Computed values

compound, space group, case, theory, result
V-Al compound V2Al, Cmcm, "(010) in-plane biaxial strain of +3%, no out-of-plane cell relaxation", vdW-DF-cx, mean density of states in a window of roughly ±0.2 eV centred on EF 0.969 states/eV per atom
ZrWCoSi2, I-4m2, "+3% biaxial strain in the (110) plane, other dimensions held", DFT-r2SCAN, mean density of states in a window of roughly ±0.2 eV centred on EF 0.580 states/eV per atom; spin polarization near EF -15.73 %; maximum spin magnetic moment on a single atom 1.707 μ_B; strain energy per atom 35.17 meV atom⁻¹; ⟨σ∥⟩ (tension positive) 11.44 GPa
Nb-Ni-Pd compound NbNiPd, I4mm, -, DFT-HSE06, mean density of states in a window of roughly ±0.2 eV centred on EF 0.380 states/eV per atom; mean carrier speed at the Fermi energy 5.179 10⁵ m/s; VRH shear modulus G 65.26 GPa; Young's modulus (Voigt–Reuss–Hill average) 177.7 GPa; ν (Hill average) 0.361
Ru-Cu compound RuCu, P4mm, -, DFT-HSE06, mean density of states in a window of roughly ±0.2 eV centred on EF 0.615 states/eV per atom
SrLaAu2P2, P-3m1, -3.6% uniaxial strain along [11-20], DFT (LDA), mean density of states in a window of roughly ±0.2 eV centred on EF 0.369 states/eV per atom
TaWSe3S, Pm, "(001) in-plane biaxial strain of +1.5%, no out-of-plane cell relaxation", DFT-r2SCAN, mean density of states in a window of roughly ±0.2 eV centred on EF 0.448 states/eV per atom
Ti-In compound TiIn3, I4/mmm, -, DFT-r2SCAN, mean density of states in a window of roughly ±0.2 eV centred on EF 0.486 states/eV per atom; mean carrier speed at the Fermi energy 4.762 10⁵ m/s
GeSiC, P-3m1, -, AM05, mean density of states in a window of roughly ±0.2 eV centred on EF 0.135 states/eV per atom
La2Rh3Ge, R-3m, -4.5% biaxial strain in the (0001) plane, optB88-vdW, mean density of states in a window of roughly ±0.2 eV centred on EF 0.607 states/eV per atom
V-Fe-W compound V4FeW3, Im-3m, -, WC, mean density of states in a window of roughly ±0.2 eV centred on EF 0.544 states/eV per atom
BaAuGe3 (barium gold germanide), I4mm, at the lattice parameters of BaIrGe3, DFT-r2SCAN, mean density of states in a window of roughly ±0.2 eV centred on EF 0.207 states/eV per atom; direction-averaged Drude plasma frequency 5.140 eV; Drude plasma frequency for light polarized in the basal plane 6.048 eV; c-axis Drude plasma frequency 2.470 eV; (ρλ)_avg over directions 19.35 10⁻¹⁶ Ω m²; in-plane ρλ product 14.31 10⁻¹⁶ Ω m²
Hf-Ru-Rh-Al compound HfRuRhAl, F-43m, -, DFT-r2SCAN, mean density of states in a window of roughly ±0.2 eV centred on EF 0.057 states/eV per atom; VRH shear modulus G 119.2 GPa; Young's modulus (Voigt–Reuss–Hill average) 302.3 GPa; C11 392.9 GPa; C12 128.7 GPa; C44 111.4 GPa